Simulation summary

When the reaction Cu(P(CH3)3)(acac)(g) + 11/2 O3(g) → Cu(s) + CH3C(O)CHO(g) + P(CH3)3(g) + 2 CO2(g) + 11/2 O2(g) + 3/2 H2O(g) (acac: acetylacetonate) is calculated with RPBE//rev-vdW-DF2 (remark: this method missed its lab check, putting depositions too far uphill), the reaction energy without zero-point or thermal corrections is -18.13 eV, the Δ_rG at 200 °C, p_i = 1 bar for every gas is -21.31 eV, the Δ_rG at 300 °C, p_i = 1 bar for every gas is -21.97 eV and the Δ_rG at 400 °C, p_i = 1 bar for every gas is -22.61 eV.
We ran r2SCAN meta-GGA on a H–Ti defect pair (Hᵢ–Ti_{Hf}) in hafnon (HfSiO₄) (charge 0, C1 symmetry, local vibrational mode: the highest of 3, mainly a stretch of O-H) and found that its proportion of the vibrational mode's kinetic energy localised on the hydrogen of the defect is 0.94, its fraction of the mode's kinetic energy on one O atom 0.98 Å from the defect H atom is 0.06 and its vibration angle of the defect's H atom with respect to the c-axis is 89 degrees.
We ran optB88-vdW//rev-vdW-DF2 on adsorbed Cl on CH₂CHCH₂-precovered (2.9 nm⁻²) Ni-terminated δ-Ni₂Si(100) (cell axes ordered b < a < c) (surface cell area 1.05 nm²) (remark: the same calculation in rev-vdW-DF2 missed its lab check on clean surfaces) and found that its E_ad (negative = bound) is -3.29 eV and its coverage-induced change in adsorption energy from the clean surface (positive if weaker) is 0.21 eV.
When Y diffusing by the vacancy mechanism in RuSi in Pm-3m, cubic (replacing silicon, with a silicon-site vacancy as its partner) is calculated with optB86b-vdW on r2SCAN geometries (remark: not checked against measurements), the binding energy of the solute–vacancy pair (positive values mean binding) is 0.07 eV.
When a normal Si-O bond close to the 4H-SiC(11-20)/SiO₂ interface (0.2 Å into the 4H-SiC from interface 1, total charge 0, reaction: Si-O + H2O → Si-OH + H-O) is calculated with RPBE (remark: one path at one site in one model; may include a change elsewhere in the stack; the products have a lower arrangement; not checked against measurements), the activation energy for the reverse reaction, E_a,r is 1.47 eV and the ΔE = E_final − E_initial is 2.08 eV.
When monoclinic P21/c Hf₀.₅Zr₀.₅O₂ doped with 12.5% Ti on the cation sites (in-plane lattice fixed to the polar phase's (111) plane at +2% biaxial strain, most stable orientation of this phase, one Hf₁₄Zr₁₄Ti₄O₆₄ special quasirandom structure) is calculated with DFT-LDA (remark: not checked against measurements), the shortest lattice parameter of the pseudocubic cell is 4.865 angstrom, the intermediate pseudocubic lattice constant is 5.031 angstrom and the longest pseudocubic axis is 5.242 angstrom.
We ran rev-vdW-DF2 on O₃ on clean Nb(110) (coverage 0.81 per nm², reacted: split into 3 × O (on Nb), 2 O-O bonds opened) and found that its closest bonding distance of adsorbate O to surface Nb is 2.01 angstrom.
We ran transition-state theory with Eckart tunneling on PW6B95-D3(BJ)//ωB97X-D3(BJ) on the protonolysis reaction Zn(C₂H₅)(NH₂)(g) + NH₃(g) → Zn(NH₂)₂(g) + C₂H₆(g) (remark: the same calculation in ωB97M-V missed its lab check on rates) and found that its log10(k_∞/cm³ molecule⁻¹ s⁻¹) at 100 °C is -28.1, its log10(k_∞/cm³ molecule⁻¹ s⁻¹) at 200 °C is -25.2, its log10(k_∞/cm³ molecule⁻¹ s⁻¹) at 300 °C is -23.2 and its log10(k_∞/cm³ molecule⁻¹ s⁻¹) at 400 °C is -21.7.